Calculated properties

| compound | space group | system | method | remark | result |
|---|---|---|---|---|---|
| an extra Al atom in amorphous W2C | - | relaxed from the largest voids, mean over sites | RPBE on r2SCAN geometries | not checked against measurements; a learned potential made the glass; the glass settled further at some sites | solution energy referenced to bulk Al 0.35 eV |
| H-terminated InN(0001) apart from the reaction site | - | reaction GaH(g) + NH2* → NH(GaH2)* (insertion in a surface bond) at a surface In atom, three-quarters of the surface atoms H-terminated, an adjacent In among them, A = 1.30 nm² per cell | RPBE//r2SCAN+rVV10 | not checked against measurements; the surface rearranged as it relaxed | E_ads before reaction (negative = bound) -2.13 eV; reaction energy from separated reactants to product -0.98 eV |
| Ru(chd)(CO)3 adsorbed on Ru(0001) precovered with 5.0 O per nm² | - | 1.59 nm² cell, chd: 1,3-cyclohexadiene | r2SCAN+rVV10//rev-vdW-DF2 | the same calculation in rev-vdW-DF2 missed its lab check on clean surfaces | adsorption energy ΔE_ads (exothermic negative) -3.63 eV; ΔΔE_ads vs. clean surface (positive = weaker binding) 0.76 eV |
| SiClF3 adsorbate on NbSi2(10-12), Si-terminated | - | - | detailed balance with unit sticking on r2SCAN+rVV10//rev-vdW-DF2 | the same calculation in rev-vdW-DF2 missed its lab check on binding energies | log₁₀ of the desorption rate coefficient in s⁻¹ at 200 °C 13.0; log₁₀ of the desorption rate coefficient in s⁻¹ at 300 °C 13.3; log₁₀ of the desorption rate coefficient in s⁻¹ at 400 °C 13.5 |
| the aqueous equilibrium [Zr(C2O4)(OH)2(H2O)3] ⇌ [Zr(C2O4)(OH)3(H2O)]⁻ + H2O + H⁺ | - | ligand, in any protonation state: oxalate | ωB97M-V/C-PCM//B3LYP-D4 with no outer waters and a literature proton hydration energy | the same calculation in ωB97M-V/SMD missed its lab check | pK_a at 25 °C 0.2 |
| intermediate of the gas-phase ligand exchange Ru(EtCp)(dmpd) + AlH3 → RuH(EtCp) + AlH2(dmpd) | - | singlet, with both the old and the new bonds; dmpd: 2,4-dimethylpentadienyl | PW6B95-D3(BJ)//ωB97X-D3(BJ) | not checked against measurements | ΔH(298 K) relative to separated reactants -113.1 kJ/mol |
| gaseous Ru(C4H6) | - | name: (butadiene)ruthenium | ωB97M-V//ωB97X-D3(BJ) | - | Ru 5s character of the added electron's orbital in the geometry-optimised anion 67 %; Ru 4d character of the added electron's orbital in the geometry-optimised anion 6 %; fraction of the relaxed anion's excess-electron orbital outside the occupied free-atom shells 20 %; RMS orbital radius of the additional electron in the relaxed negative ion 2.9 Å |
| N at the coincidence boundary between Ru (0001) and WC-prototype TaN (0001) terminated by Ta | - | 1 solute per 1.01 nm², 16:13 surface unit cell match, twist angle 13.9°, TaN strain 2.2% and 2.2% | PBEsol | the same calculation in r2SCAN missed its lab check; an idealized interface, with no sites tried inside the TaN; the conductor would break within itself first | change in ideal work of separation per segregant atom, Rice-Wang thermodynamic model, segregant on the TaN fracture surface (negative if embrittling) -1.53 eV |
| α-cristobalite SiO2(101) with 4.9 Si-CH3 per nm² | - | etch step (*O)3Si(CH3) + HF(g) → (*O)3SiF + CH4(g) (HF replacing CH3), 1.63 nm² cell | HSE06-D3(BJ)//r2SCAN+rVV10 | r2SCAN+rVV10 missed its lab check on barriers | forward activation barrier starting from the adsorbed reactant 2.06 eV; ΔETS (relative to the separated reactants) 1.64 eV; transition-state energy relative to the adsorbed products 3.24 eV |
| gas-phase ion-pair formation e⁻ + Si(NEt2)(OMe)3 → Si(OMe)3⁻ + NEt2⁺ (rearranged) + e⁻ | - | - | ωB97M-V//ωB97X-D3(BJ) | not checked against measurements | thermochemical threshold Eth(0 K) 7.99 eV |
| N2H4 adsorbed on bare C54-TiSi2(001) | - | coverage 0.64 per nm², intact | RPBE | not checked against measurements; the thin slab distorts; the surface is metastable, as it has a lower form | adsorbate binding energy Eb (more negative = stronger binding) -0.84 eV |
| Mo(110) + 14.3 Cl/nm² (adsorbed on the bare surface) | - | reaction HCl(g) → Cl(surface) + 1/2 H2(g), A = 0.84 nm² per surface cell | rev-vdW-DF2//r2SCAN+rVV10 | r2SCAN+rVV10 missed its lab check; a rebuilt layer, which a real surface needn't reach | mean ΔE_rxn from zero up to this coverage -1.21 eV |
| Si-substituted R3m InGaZnO4 (In-site fraction 4%, dopant density 4.9×10²⁰ cm⁻³) | - | non-SOC calculation, crystal with distinct Ga and Zn layers, ordered array of charge-neutral dopants, undoped lattice constants from r2SCAN | LAK on r2SCAN geometries | not checked against measurements | number of conduction electrons per impurity atom 1 |
| amorphous In-Ga-Zn oxide (In:Ga:Zn = 2:1:2) | - | Zn atom (bonded to 4 O at 1.95 to 2.12 Å), defect-free, quenched sample 4 | LAK on r2SCAN geometries | such values missed their lab check; a learned potential made the glass | C_Q(⁶⁷Zn) 21.6 MHz |
| the aqueous cleavage of the Ge-H bond of Ge(OH)3-H by F⁻ | - | 3 further explicit waters, etchant at 1 mol/L, associative path | ωB97M-V/SMD//B3LYP-D4 | this method missed its lab check | electronic energy of the post-reaction complex with respect to the separated reactants -54.1 kJ/mol |
| a-HfO2 (6.7 OH/nm²) | - | HfI4 adsorbed on a full inhibitor layer of trimethoxy(propyl)silane (bound by Si(nPr)(OMe)3 + H* → SiC5H13O2* + CH4O; 2.5 per nm²), less one molecule per cell,, cell footprint 1.19 nm², gas pressure set to 10 Pa | transition-state theory on r2SCAN+rVV10 | not checked against measurements; one patch of a glass that a learned potential made; with estimated vibrations | lg θeq for molecular adsorption at 250 °C, with no reactions considered -1.6 |
| pristine Cu(111) | - | reaction [C4H9O3P]H* + Hf(NMe2)4 → [C4H9O3P]Hf(NMe2)3* + HNMe2 (Hf(NMe2)4 = tetrakis(dimethylamido)hafnium) at a full inhibitor layer of butylphosphonic acid (bound by BuPO3H2 → PC4H10O3* + ½ H2; 5.4 per nm²), cell footprint 1.48 nm², gas pressure set to 10 Pa | transition-state theory on rev-vdW-DF2//r2SCAN+rVV10 | not checked against measurements; from a constrained structure, not a true saddle; with estimated vibrations | kB T² d ln k/dT for the reaction from the adsorbed state at 250 °C 2.89 eV; log10 of the rate constant from the adsorbed state in s⁻¹ at 250 °C -18.0; log10 of the reactive sticking coefficient at 250 °C -33.5 |
| Al (aluminum) | Fm-3m, no. 225 | substitutional-interstitial Cu-B pair (Cu on the Al site), 108-site supercell, pair separation 4.41 Å, 1 common host neighbor, B coordinated by 6 Al | r²SCAN | - | excess relaxation volume of the pair over the two separated defects combined 0.1 Å3; maximum displacement d_max of the host atoms 0.19 Å; QTAIM atomic charge q(Cu) -0.84 e; shortest Cu-Al interatomic distance 2.66 Å; off-centre shift of copper relative to its lattice site 0.02 Å; QTAIM atomic charge q(B) -3.61 e |
| amorphous indium gallium zinc oxide with an atomic ratio of In:Ga:Zn = 5:1:3 | - | O atom (of a hydroxyl; neighbours In at 2.19 Å (which has 6 O), In at 2.21 Å (6 O), In at 2.44 Å (6 O); H at 0.966 Å; 0.97 Å from the defect) at interstitial H (charge +1; as a hydroxyl; nearest metals Zn at 2.3 Å, In at 2.6 Å, In at 2.7 Å, In at 2.7 Å and Zn at 3.0 Å), broadened by 1 eV, energy scale aligned to the experimental peak of ZnO | r2SCAN with a full core hole | such values missed their lab check; a learned potential made the glass | onset energy of the oxygen K-edge NEXAFS spectrum at the 0.25 Mb level 532.93 eV; E_centroid (O K-edge XAS, 528–548 eV) 539.55 eV; 1st peak energy in O K-XANES (of 3 peaks) 534.8 eV; O K-edge XAS peak position (peak 2 of 3) 541.0 eV; energy of the 3rd of 3 peaks in the O K-edge XAS spectrum 546.8 eV |
| reaction acac* → CH3CCHC(CH3)O* + O* on Al-terminated RuAl(100) | - | acac: acetylacetonate | optB88-vdW//rev-vdW-DF2 | the same calculation in rev-vdW-DF2 missed its lab check | barrier height from the adsorbed reactant to the transition state 0.58 eV |
| gaseous TiHF2⁻ | - | triplet, anion of: difluorohydridotitanium | ωB97X-D3(BJ) | - | Hirshfeld charge q(Ti) 0.04 e; Hirshfeld charge q(H) -0.28 e; Hirshfeld charge per F atom -0.38 e; Hirshfeld spin density on Ti 1.94; Hirshfeld spin density on H 0.03; Hirshfeld atomic spin population of each F 0.01 |
| non-crystalline AlF3 | - | reaction Al* + 3 F* + PMe3(g) → Al vacancy + AlF3(PMe3)(g) at a top Al atom (originally bonded to 5 F), A = 1.39 nm² per surface cell | rev-vdW-DF2//r2SCAN+rVV10 | not checked against measurements; one site of one small amorphous model | overall energy of reaction per atom etched 2.18 eV |
| protolysis reaction MoF6(g) + (CH3)3CNH2(g) → Mo((CH3)3CNH)F5(g) + HF(g) | - | - | transition-state theory with Eckart tunneling on ωB97M-V//ωB97X-D3(BJ) | this method missed its lab check on rates | log₁₀[k∞(100 °C)/(cm³ molec⁻¹ s⁻¹)] -24.2; log₁₀[k∞(200 °C)/(cm³ molec⁻¹ s⁻¹)] -22.3; log₁₀[k∞(300 °C)/(cm³ molec⁻¹ s⁻¹)] -21.0; log₁₀[k∞(400 °C)/(cm³ molec⁻¹ s⁻¹)] -20.1 |
| the aqueous reaction HF + Si(OH)3(OGe(OH)3) → Si(OH)4 + GeF(OH)3 | - | undissociated molecules at 1 mol/L in pure water, no explicit solvent | ωB97M-V/SMD//B3LYP-D4 | checked against only a few measurements; the continuum hydrates HF too weakly | ΔG of reaction (25 °C) -26.5 kJ/mol; ΔE_rxn (electronic) -12.9 kJ/mol |